Computed values

tetragonal C$_4$O$_4$Sr in I4/mcm, No. 140 by r2SCAN meta-GGA → net magnetization 0.00 μB per atom
orthorhombic CsPbTl in Imma, No. 74 by r2SCAN meta-GGA → net magnetization 0.00 μB per atom
monoclinic HfSe$_6$Ta$_2$ in C2/m, No. 12 by r2SCAN meta-GGA → net magnetization 0.00 μB per atom
tetragonal AsNb in I4$_1$md, No. 109 by r2SCAN meta-GGA → net magnetization 0.00 μB per atom
orthorhombic BeCd$_3$S$_4$ in Pmn2$_1$, No. 31 by r2SCAN+rVV10 → net magnetization 0.00 μB per atom
hexagonal GaTe in P6$_3$/mmc, No. 194 by HSE06 hybrid DFT → net magnetization 0.00 μB per atom
MnCr2O4 in Fd-3m by r2SCAN+U → net magnetization 0.14 μB per atom [experimental value: saturation moment per atom = 0.166 μB (spinel)]
tetragonal AgAs$_2$In$_3$Te$_2$ in P$\bar{4}$m2, No. 115 by HSEsol → net magnetization 0.00 μB per atom
orthorhombic GaLi$_4$Sr in Pmma, No. 51 by r2SCAN meta-GGA (remark: the magnetic order is undecided) → net magnetization 0.07 μB per atom
orthorhombic Fe$_2$Sc$_3$Si$_3$ in Cmcm, No. 63 by DFT (PBEsol) → net magnetization 0.00 μB per atom
orthorhombic GeTa$_2$ in Pnma, No. 62 by r2SCAN+rVV10 → net magnetization 0.00 μB per atom
orthorhombic FeNi$_5$ in Cmmm, No. 65 by r2SCAN meta-GGA → net magnetization 1.11 μB per atom
MgO in Pm-3m by r2SCAN meta-GGA → net magnetization 0.00 μB per atom
orthorhombic Fe$_{14}$GeV in Cmmm, No. 65 by r2SCAN meta-GGA → net magnetization 2.12 μB per atom
orthorhombic Sc$_2$SiTe in Cmcm, No. 63 by r2SCAN meta-GGA → net magnetization 0.00 μB per atom
cubic N$_2$Zn$_3$ by HSE06 hybrid DFT → net magnetization 0.00 μB per atom